## 2H-SiGe
GW (G0W0 from PBE) results
theoretical band gap: 0.90 eV
measured: Si0.5Ge0.5 (alloy, amorphous): optical gap 1.43 eV (film, hydrogenated a-Si,Ge:H, about 50 at.% Ge, magnetron sputtered, Tauc plot)

## ZrSnSe$_{4}$ (space group No. 82), (110) plane strained biaxially by +4.5%
r2SCAN results
theoretical band gap: 1.02 eV

## CrVO4-type FeVO$_{4}$, [001], [010] shear strain component = +2.25%
r2SCAN0 results
remark: not the ground state
magnetic moment: 0.83 μB per atom

## KW$_{3}$O$_{9}$ (space group No. 183)
PBE results
lattice constant a: 7.461 Å
lattice constant c: 3.847 Å
density: 6.577 g/cm³
mean distance to the nearest neighbour: 2.030 Å

## MgSnC$_{2}$N$_{4}$ (space group No. 12)
PBE results
volume: 13.7 Å³ per atom

## CdZn$_{7}$Te$_{8}$ (space group No. 160), (0001) plane strained biaxially by +2%
PBE+D4 results
electron effective mass: 0.07 electron masses

## W$_{2}$MoO$_{9}$ (space group No. 65)
SCAN results
theoretical smallest direct gap: 1.270 eV

## MnB$_{2}$ (space group No. 191), in the unit cell of TiB$_{2}$
r2SCAN results
remark: doubtful; without LO-TO splitting
highest zone-center phonon: 478 cm⁻¹

## HfSn3S2Se6 (space group P3m1), +1.6% biaxial strain in the (0001) plane
PBE+D3(BJ) results
electron effective mass: 0.42 electron masses

## V2ZnAl (space group P4/mmm), on the lattice of Mn2ZnAl
SCAN results
density of states within about 0.2 eV of the Fermi level: 0.596 states/eV per atom
mean Fermi velocity: 3.491 10⁵ m/s

## HfTa$_{4}$C$_{5}$ (space group No. 12)
PBEsol results
shortest distance from C to its first shell of neighbours: 2.214 Å
longest distance from C to its first shell of neighbours: 2.264 Å

## Ag$_{2}$TaNbO$_{6}$ (space group No. 146)
PBE results
remark: doubtful: it includes the strain energy of another functional's geometry
formation energy: -1.90 eV per atom